DFT results

ScZr₂Sn (P4/mmm)
functional: r2SCAN meta-GGA
ħω_p: 3.40 eV
r.m.s. Fermi speed: 2.95 ×10⁵ m/s
ρ_0λ product: 13.7 ×10⁻¹⁶ Ω m²
ω_p,min: 3.29 eV
ω_p,max: 3.46 eV
ρλ product along the best axis: 13.3 ×10⁻¹⁶ Ω m²

CoNi₆Sb (P4/mmm)
functional: HSE06 hybrid DFT
calculated bandgap energy: 0.00 eV

Na2NpTiO6 (P4mm)
functional: r2SCAN meta-GGA
enthalpy of formation: -2.81 eV/atom

CaYbBr₄ (C2/m)
functional: r²SCAN+rVV10
minimum Yb–Br interatomic distance: 2.88 Å
minimum Ca–Br interatomic distance: 2.89 Å

Cs2MnP2O7 (Pnma)
functional: r²SCAN+U
m_e*[001]: 0.48 m_0
electron mass parallel to the b-axis: 0.50 m_0
m_e* along a: 0.51 m_0

AgMo₆Te₆ (C2/m)
functional: r²SCAN+rVV10
incompressibility: 38 GPa

K₆NbP₄ (P6₃mc)
functional: r²SCAN+rVV10
μ_0M_s: 0.033 T
spin polarisation at the Fermi level: -100 %

Hf₃Mn₂Co (Pmmm)
functional: r2SCAN meta-GGA
44 component of the elastic stiffness tensor in Voigt notation: 67.8 GPa
55 component of the elastic stiffness tensor in Voigt notation: 64.1 GPa
66 component of the elastic stiffness tensor in Voigt notation: 66.4 GPa

SrCaMgSbAs (Cmc2₁)
functional: r²SCAN+rVV10
enthalpy of formation: -1.21 eV/atom

AlSb (P4₂/mnm)
functional: r²SCAN+rVV10
in-plane (ab) electron effective mass: 0.21 m_0
m_e*[001]: 0.36 m_0
observed: AlSb (F-43m): electron mass 0.3 m_e (approximate); AlSb (zincblende, F-43m): electron mass 0.39 m_e

Mo₂CoIr₅ (Amm2), iridium-193 Mössbauer spectra
functional: r2SCAN meta-GGA
⟨δ⟩ relative to Ir metal: 0.72 mm/s

CsAgPtF₆ (P312)
functional: HSE06 hybrid DFT
calculated smallest direct band-gap energy E_g,dir: 4.37 eV
calculated band gap with SOC: 4.33 eV
calculated smallest same-k valence-to-conduction gap with SOC: 4.35 eV

C₁₂H₁₁ClN₄O (P1̄)
functional: r²SCAN+rVV10
electric field gradient V_zz at O: -17.2 ×10²¹ V/m²
O quadrupolar asymmetry parameter η_Q: 0.11
O quadrupolar coupling constant C_Q (absolute value): 10.6 MHz
O NQR frequency ν_NQR (highest line): 3.18 MHz
electric field gradient V_zz at Cl: 34.0 ×10²¹ V/m²
Cl quadrupolar asymmetry parameter η_Q: 0.17

CaCu₆Sn₆ (Immm)
functional: r2SCAN meta-GGA
enthalpy of formation: -0.03 eV/atom

Ba₂CaMg (P4mm)
functional: r2SCAN meta-GGA
interband imaginary permittivity ε″ at 3 eV: 4.3
interband imaginary permittivity ε″ at 5 eV: 2.2

La₃MnAl₃Ge₂ (P6̄2m)
functional: r2SCAN meta-GGA
enthalpy of formation: -0.67 eV/atom